crystal	symmetry	case	method	remark	surface energy [J/m2]
NaCl-type LiBr(311) slab	-	-	DFT-r2SCAN	-	0.26
rhombohedral InCr2W2O3F9(10-14) slab	R32	-	DFT-r2SCAN	may be polar	0.88
cubic Ta24Os5Au3(312) slab	Im-3	-	DFT-r2SCAN	-	3.07
orthorhombic LaFe5P3(131) slab	Cmcm	-	DFT-r2SCAN	-	1.51
cubic BaSrRe2O6(110) slab	Fm-3m	-	DFT-r2SCAN	-	1.48
trigonal InGeTe3(10-13) slab	P-31m	-	r2SCAN+rVV10	-	0.24
tetragonal LiCu5V2O8(001) slab	P-42m	-	r2SCAN+U+rVV10	may be polar	1.63
cubic CsBaBi(111) slab	F-43m	-	r2SCAN+rVV10	may be polar	0.27
tetragonal Co2B(111) slab	I4/mcm	-	DFT-r2SCAN	-	2.87
V5O6	C2/m	(110) surface	DFT-r2SCAN	-	1.87
rhombohedral LaYO3(0001) slab	R-3	-	DFT-r2SCAN	-	1.03
trigonal La2MnAlSi2(0001) slab	P-3m1	-	DFT-r2SCAN	-	1.17
cubic V3Sn(100) slab	Pm-3n	-	DFT-r2SCAN	-	1.94
LiMgH3	R3c	(21-31) surface	DFT-r2SCAN	-	0.72
LiNbO3-type MnTiO3(11-20) slab	-	-	r2SCAN+U	-	1.31
tetragonal CeAgSe2(101) slab	I41md	-	DFT-r2SCAN	perhaps lowered by a distortion	0.36
perovskite CeTaN3(001) slab	Pnma	-	DFT-r2SCAN	-	1.44
Y2BC2H	Pnma	(111) surface	DFT-r2SCAN	may be polar	1.48
tetragonal LiCoMn2S4(103) slab	I-42m	-	DFT-r2SCAN	-	0.67
trigonal Mg2Fe2Tc2O9(0001) slab	P-3c1	-	DFT-r2SCAN	-	1.09
cubic Mn3Ga(111) slab	Pm-3m	-	DFT-r2SCAN	-	1.39
cubic SrPdSi(421) slab	P213	-	DFT-r2SCAN	-	1.13
LiPN2	I-42d	(110) surface	DFT-r2SCAN	-	2.08
tetragonal LiBe4H3(BH4)6(110) slab	P-4	-	DFT-r2SCAN	-	0.10